Simulation summary

Task: estimate the a mean-field microkinetic model on r²SCAN+rVV10//rev-vdW-DF2 (worse than guessing on published processes) result for thermal AB-cycle ALD of RuAl (A = RuH2(PF3)4, B = Al(C2H5)3) on Al-terminated RuAl(100) (doses: 10 Pa for 2 s then 100 Pa for 10 s, with 5 s purges) (remark: this model missed its lab check; growth from the precursor alone may be false; no growth of RuAl, with solid RuP favoured; that may be false, as this functional puts deposition too far uphill).
Answer: net growth per cycle of aluminum at a deposition temperature of 100 °C 0.00 atoms/nm² and net growth per cycle of ruthenium at a deposition temperature of 100 °C 0.00 atoms/nm²

Task: estimate the a mean-field microkinetic model on rev-vdW-DF2 (worse than guessing on published processes) result for thermal ALD of Al3Ti on Al-terminated Al3Ti(110) from Ti(CH3)Cl3, then Al(C2H5)3 (doses: 10 Pa for 2 s then 100 Pa for 10 s, with 5 s purges) (remark: this model missed its lab check; the model has no sink for the precursor's carbon, so any that stays limits growth; saturation is unsure, as dense layers rebuild the surface; self-limited growth, with solid TiC favoured).
Answer: net growth per cycle of aluminum at a deposition temperature of 300 °C 0.79 atoms/nm² and net growth per cycle of titanium at a deposition temperature of 300 °C 0.36 atoms/nm²

Q: What does a mean-field microkinetic model on rev-vdW-DF2 (worse than guessing on published processes) give for thermal ALD of TiAl on Al-terminated γ-TiAl(110) from TiCl4, then Al(CH3)3 (doses: 10 Pa for 2 s then 100 Pa for 10 s, with 5 s purges) (remark: this model missed its lab check; saturation is unsure, as dense layers rebuild the surface; no growth of TiAl, with solid TiC favoured; that may be false, as this functional puts deposition too far uphill; not yet steady; the outcome rests on a by-product's vapour pressure, which is very unsure)?
A: The net growth per cycle of aluminum at a deposition temperature of 200 °C is -0.0089 atoms/nm² and the net growth per cycle of titanium at a deposition temperature of 200 °C is -0.0069 atoms/nm².

Task: estimate the a mean-field microkinetic model on optB88-vdW//rev-vdW-DF2 (worse than guessing on published processes) result for thermally activated (plasma-free) ALD of NiAl on NiAl(110) exposing both Al and Ni, half-cycles in the order Ni(CH2CHCH2)2, Al(C2H5)3 (doses: 10 Pa for 2 s then 100 Pa for 10 s, with 5 s purges) (remark: this model missed its lab check; growth from the precursor alone may be false; the model has no sink for the precursor's carbon, so any that stays limits growth; no growth of NiAl, with solid C favoured; that may be false, as this functional puts deposition too far uphill; not yet steady).
Answer: net growth per cycle of aluminum at a deposition temperature of 100 °C 0.00 atoms/nm², net growth per cycle of nickel at a deposition temperature of 100 °C 0.00 atoms/nm², net growth per cycle of aluminum at a deposition temperature of 400 °C 0.13 atoms/nm² and net growth per cycle of nickel at a deposition temperature of 400 °C 0.00 atoms/nm²

Task: estimate the a mean-field microkinetic model on optB88-vdW//rev-vdW-DF2 (worse than guessing on published processes) result for thermal ALD of CoAl from the cobalt diazadiene precursor Co(iPr-dad)2, followed by AlI3 and finally H2, on the Al/Co termination of CoAl(110) (doses: 10 Pa for 2 s then 100 Pa for 10 s then 100 Pa for 10 s, with 5 s purges, iPr-dad: 1,4-diisopropyl-1,4-diazabutadiene) (remark: this model missed its lab check; the model has no sink for the precursor's carbon, so any that stays limits growth; no growth of CoAl, with solid AlN favoured; that may be false, as this functional puts deposition too far uphill).
Answer: net growth per cycle of aluminum at a deposition temperature of 100 °C 0.00 atoms/nm² and net growth per cycle of cobalt at a deposition temperature of 100 °C 0.00 atoms/nm²

Task: estimate the a mean-field microkinetic model on optB88-vdW//rev-vdW-DF2 (worse than guessing on published processes) result for thermal ALD of IrAl on Al/Ir-terminated IrAl(110) from IrCp(CO)2, then AlH(CH3)2 (doses: 10 Pa for 2 s then 100 Pa for 10 s, with 5 s purges) (remark: this model missed its lab check; the model has no sink for the precursor's carbon, so any that stays limits growth; no growth of IrAl, with solid C favoured; that may be false, as this functional puts deposition too far uphill).
Answer: net growth per cycle of aluminum at a deposition temperature of 100 °C 0.00 atoms/nm², net growth per cycle of iridium at a deposition temperature of 100 °C 0.00 atoms/nm², net growth per cycle of aluminum at a deposition temperature of 200 °C 0.00 atoms/nm² and net growth per cycle of iridium at a deposition temperature of 200 °C 0.00 atoms/nm²